- Y2AgGa2 in P4/mbm: DFT-r2SCAN energy of formation -0.6 eV/atom
- NaAg(CN)2 in C2/c, #15: DFT-r2SCAN energy of formation 0.0 eV/atom
- Zr2CrRh in P4/mmm, #123: DFT-r2SCAN energy of formation -0.4 eV/atom
- K2CaYbSb2 in P-4m2, #115: r²SCAN+rVV10 energy of formation -0.9 eV/atom